When F-doped Zn₂SnO₄ (P₄₁₂₂) with 1.56% of the O sites substituted (7.7×10²⁰ cm⁻³) (supercell with periodic neutral dopants, first shell 3 Zn and 1 Sn, lattice vectors of the undoped host (r2SCAN), local symmetry 1, scalar-relativistic (no SOC)) is calculated with LAK on r2SCAN geometries (remark: not checked against measurements; another form is close in energy, and other methods may prefer it), the number of free electrons donated by each dopant atom is 1. When a helium interstitial in TaC (No. 225) (in a 1 bar helium atmosphere, barring compound formation) is calculated with RPBE on rescaled r2SCAN geometries (remark: not checked against measurements), the log₁₀ solubility of He (He/host atomic ratio) at 100 °C is -89.7, the log₁₀ solubility of He (He/host atomic ratio) at 400 °C is -52.6 and the log₁₀ solubility of He (He/host atomic ratio) at 800 °C is -35.5. When K on Zn's site in wurtzite ZnO (P63mc) (charge 0, spin 1/2, about Cs symmetry, nucleus: O with 4 Zn at 1.93 to 1.99 Å, 2.85 Å from the atom with the most spin, mean of 2 alike) is calculated with DD-PBE0 on HSE06 geometries, the isotropic ¹⁷O HFCC is -3.94 MHz, the uniaxial hyperfine constant b of the oxygen-17 nucleus (A∥ = a + 2b) is -8.04 MHz, the eQV_zz/h at the ¹⁷O nucleus is -0.50 MHz and the N↑ − N↓ in the atom's Voronoi cell is 0.044 electrons. When the gas-phase ligand exchange between Ir(acac)(CO)₂ and TiCl₄ yielding IrCl(CO)₂ and Ti(acac)Cl₃ (acac: acetylacetonate) is calculated with PW6B95-D3(BJ)//ωB97X-D3(BJ) (remark: not checked against measurements), the enthalpy of reaction at 298 K is 53.3 kJ mol⁻¹. When an F atom (bonded to 5 Mg of the surface) of the adsorbed product of the step WF6 → WF5* + F* on MgO(100) (clean surface) (surface concentration Γ = 0.71 nm⁻²) is calculated with PBEsol ΔSCF on r2SCAN+rVV10 geometries (remark: not checked against measurements; the product may have lower forms), the EB(F 1s) − EB(F 1s, F bonded to W in WF₆ gas) is -3.08 eV. We ran harmonic transition-state theory on optB88-vdW//rev-vdW-DF2 on the reaction N2H4* → 2 NH2* on Ru(10-15) precovered with 1.2 chd per nm² (1.69 nm² cell, chd: 1,3-cyclohexadiene) (remark: the same calculation in rev-vdW-DF2 missed its lab check on clean surfaces' barriers; any barrier to entering the layer is left out) and found that its log10 of the probability of reaction per impinging gas molecule at 300 °C, provided the layer does not block it is 0.0. We ran DFT-HSE06 on near-interfacial Cu_i defect in a SiO₂/Si₃N₄ stack (0.5 Å into the amorphous SiO2 from interface 2, bonded to 2 N + 2 O at charge +2, bonded to 1 N + 1 O + 2 Si at charge -1) (remark: one site in one model; not converged with the cell's size; its depth differs with its charge; this method missed its lab check) and found that its defect level (+1/-1) above EV of a-Si₃N₄ is 3.12 eV, its (+1/-1) charge transition level below the CBM of amorphous Si₃N₄ is 1.32 eV, its defect level (+1/-1) above EV of a-SiO₂ is 5.45 eV and its (+1/-1) charge transition level below the CBM of amorphous SiO₂ is 2.02 eV. We ran r2SCAN+rVV10 with HSE06 band edges on a substitutional rhenium impurity at the indium site in In₃AlAs₄ (No. 215) (ordered alloy) and found that its lower end of the stable charge-state range is 0.00 e. When a surface O atom (bonded to Si, and to Si of the adsorbate; 0.3 Å below the adsorbate-free surface's top heavy atom) beside the adsorbed product of the step O-SiH3* + N2H4 → O-SiH2(NHNH2)* + H2 (earlier: SiH3(NiPr2) binds at O-H and loses NiPr2 as HNiPr2) on α-cristobalite SiO2(101) with 4.9 single silanols per nm² (coverage 0.61 per nm²) is calculated with r2SCAN+rVV10 (remark: the product may have lower forms), the O-Si bond distance is 1.60 Å and the d(O–Si_ads) is 1.63 Å. When an ordered monolayer of the carboxylic acid C13H23F3O2 (R-COOH → RCOO* + H*, R = 12,12,12-trifluorododecyl, H* on a surface anion) on bare GaN(10-10) (4.06 molecules per nm², 2 per cell) is calculated with rev-vdW-DF2 (remark: not checked against measurements), the grafting energy per molecule from the vapour onto the ungrafted surface (favourable when negative) is -4.02 eV and the SAM formation energy per area vs the unfunctionalized surface and gas-phase precursor (favorable when negative) is -16.3 eV/nm². We ran HSE06 ΔSCF on a Ge atom (bonded to 2 Ge at 2.46 Å and 1 Si at 2.46 Å; 3.6 Å from the defect's centre; 4.7 Å into the Si0.5Ge0.5 from the interface) at a Si vacancy (charge -2; 2.1 Å into the Si0.5Ge0.5 from the interface) in a stack of commensurately grown Si₀.₅Ge₀.₅ on the (001) surface of silicon (remark: atoms' shifts narrowly missed their lab check; one small model of the interface) and found that its Ge 2p core-level shift relative to the same atom in the defect-free structure is -0.97 eV. We ran PBEsol ΔSCF on r2SCAN geometries on a substitutional strontium impurity at the zirconium site paired with a substitutional gallium impurity at the zirconium site in monoclinic ZrO₂ (No. 14) (charge -3, atom: O with 1 Ga at 1.87 Å, 1 Zr at 2.02 Å and 1 Sr at 2.36 Å, 1.9 Å from the defect) (remark: such values missed their lab check) and found that its O 1s binding energy shift with respect to the corresponding site in the pristine bulk is -1.10 eV and its O 1s XPS chemical shift vs. the mean of all oxygen sites in the defect-free crystal is -1.32 eV. When the band of the antisymmetric C-H stretch of CH3 bonded to N (4 modes per cell) at the reacting site after the step SiMe3(NMe2) → SiMe3* + NMe2* on bare Cu(110) (1.1 nm² cell) is calculated with rev-vdW-DF2 (remark: such values missed their lab check in r2SCAN+rVV10; the product may have lower forms), the harmonic freq. (intensity-weighted avg.) is 2934 cm⁻¹. When a substitutional rhodium impurity at the aluminum site in TiAl₃ (No. 139) (most stable of the symmetry-inequivalent sites) is calculated with optB86b-vdW on r2SCAN geometries (remark: not checked against measurements), the Rh impurity formation energy, referenced to bulk Rh and bulk Al is -0.20 eV. We ran r2SCAN ΔSCF on r2SCAN+rVV10 geometries on an I atom (bonded to 3 Co of the surface; one of 4 alike) of reacted SiI4 (split into Si (on Co) and 4 × I (on Co)) on bare Co(0001) (coverage 1.19 per nm²) (remark: its lab check passed, but had no case like this; other products may be lower) and found that its I 3d5/2 core-level binding energy relative to EF (calibrated against one experimental peak) is 619.48 eV. When P-4m2 InAlP₂ with 3.4×10²⁰ Ge atoms/cm³ occupying 3.12% of the Al positions (non-SOC calculation, ordered alloy host at its undoped r2SCAN lattice constants, periodic neutral impurity array) is calculated with LAK on r2SCAN geometries (remark: not checked against measurements), the shift of the valence band maximum on doping, referenced to the host atomic cores is -0.007 eV, the Bloch character retained by the valence band edge is 100 %, the Ge-projected weight of the valence-band edge is 0.2 %, the valence band edge spin splitting (minority minus majority) is 0.008 eV, the doping-induced conduction band edge shift (aligned at the host cores) is -0.011 eV and the unfolded spectral weight of the conduction band minimum is 100 %.